Calculated properties

We ran HSE06+SOC on electrons in In2TeSe2 (space group I41md) and found that its maximum power factor divided by relaxation time at room temperature is 2.9 ×10¹⁰ W/(m K² s), its maximum power factor divided by relaxation time at 600 K is 12 ×10¹⁰ W/(m K² s) and its maximum power factor divided by relaxation time at 900 K is 22 ×10¹⁰ W/(m K² s).